First-principles data

Calculations on HfZrSe2Te2 (Cm) (+1.5% biaxial strain in the (100) plane) with r2SCAN+D3(BJ) yield a longest Zr–X distance (X = first-shell neighbor) of 2.920 Å and an ε⊥ (normal to the (100) plane) of -0.745 %.